thiophene adsorbed on bare Co(0001) (coverage 1.19 per nm², intact) was studied in vdW-DF2 (remark: at best metastable, as a reacted form is lower in r2SCAN+rVV10), where its shortest bond from adsorbate S to surface Co equals 2.35 Å.